At the r2SCAN level, the (11$\bar{2}$0) surface of NbTa$_{2}$HfN$_{4}$ [P3m1, No. 156] (6.0 Å slab) shows an E$_{surf}$ of 2.62 J/m^2. According to v2-sregTM, a neutral missing barium atom (VBa) in Ga$_{4}$AgBa$_{2}$Ge$_{3}$ [P$\bar{4}$m2, No. 115] (30-site supercell) has a density of electronic states g(E) within roughly 0.4 eV on either side of the Fermi level of 0.355 states/eV per atom. According to PBEsol, niobium-site hafnium (HfNb) in δ′-NbN (on 1 of 18 sublattice sites) has a density of electronic states g(E) within roughly 0.4 eV on either side of the Fermi level of 0.239 states/eV per atom. At the HSE06 level, arsenic-site silicon (SiAs) (site 3 of 3) in AlIn$_{6}$PAs$_{6}$ [Imm2, No. 44] (on 1 of 12 sublattice sites) (remark: doubtful) shows a calculated widest band gap in the vicinity of the Fermi level of 0.411 eV, a net spin magnetic moment per cell of 0.000 μB and a maximum spin magnetic moment on a single atom of 0.000 μB. According to HSE06, palladium-site silver (Ag$_{\mathrm{Pd}}$) in PdCoV$_{2}$ [P4/mmm, No. 123] (on 1 of 8 sublattice sites) has a density of electronic states g(E) within roughly 0.4 eV on either side of the Fermi level of 0.667 states/eV per atom. At the HSE06 level, a neutral Ga-on-Pt antisite (4-fold site) in Ca2Pt3CuGa4 [P-4m2] (30-atom cell, from the pure elements) (remark: doubtful: it includes the strain energy of another functional's geometry) shows a formation energy of 1.18 eV. According to PBEsol, niobium-site tantalum (Ta$_{\mathrm{Nb}}$) (site 3 of 4) in V$_{3}$Nb$_{4}$C$_{2}$N$_{5}$ [Imm2, No. 44] (12.5% Ta doping) has a length of lattice vector a of 3.031 Å, a unit cell dimension b of 4.302 Å, a lattice parameter c of 21.18 Å, a doped-site bond distance d$_{avg}$, averaged over the 6 nearest neighbours of 2.149 Å and a per-atom volume change ΔV/V$_{0}$ of 0.000 %. At the r2SCAN+SOC level, GaPt$_{3}$Sr$_{4}$ [Pmm2, No. 25] shows a density of electronic states g(E) within roughly 0.4 eV on either side of the Fermi level of 0.414 states/eV per atom. At the HISS level, the (001) surface of CoMg$_{4}$ [C2/c, No. 15] (7.8 Å slab) shows a density of electronic states g(E) within roughly 0.2 eV on either side of the Fermi level of 0.356 states/eV per atom, an electron spin polarization in an energy window around E$_{F}$ of 9.14 % and a maximum spin magnetic moment on a single atom of 1.870 μB. At the PBEsol level, Pd3RhNi4As2P2 [I4mm] shows a ρ$_{calc}$ of 9.313 g/cc, a nearest-neighbor distance averaged over all atoms of 2.294 Å, a length of lattice vector a of 5.064 Å, a lattice parameter c of 12.08 Å, a mean shortest distance from Rh to any other atom of 2.249 Å and a mean shortest distance from Pd to any other atom of 2.366 Å. At the PBEsol level, a (0001) film of Mn2Bi3 (about 9 Å thick, with Cr for the outermost Mn) shows a nearest-neighbor distance averaged over all atoms of 2.710 Å, a z$_{max}$ − z$_{min}$ of the atomic positions of 8.413 Å and a d$_{NN}$ between a substituted site and the rest of the film of 2.691 Å. According to HSE06, tantalum-site magnesium (MgTa) in Ta$_{2}$NiO$_{6}$ [P4$_{2}$/mnm, No. 136] (on 1 of 8 sublattice sites) has a length of lattice vector a of 4.670 Å, a lattice parameter c of 9.027 Å, a doped-site bond distance d$_{avg}$, averaged over the 6 nearest neighbours of 2.097 Å and a per-atom volume change ΔV/V$_{0}$ of -3.314 %. According to HSE06, the (110) surface of Y$_{8}$C$_{4}$Bi [C2/m, No. 12] (10.4 Å slab) (remark: doubtful: it includes the strain energy of another functional's geometry) has an E$_{surf}$ of 1.18 J/m^2. At the r2SCAN level, the (100) surface of Ga5P4As [I-4m2] (5.8 Å film) shows an ionization potential of 5.50 eV. At the HSEsol level, the (11-20) surface of SrGa5 [P6/mmm] (9.1 Å film) shows a calculated electronic band gap of 0.00 eV. At the PBEsol level, Sr4Ni4Sn2SiGe5 [Cm] shows an atomic volume of 20.2 Å^3/atom.